Computed values

r2SCAN run on Ga3Nb5 (I4/mcm, No. 140), (1 0 1) surface finished: specific surface energy = 2.26 J m-2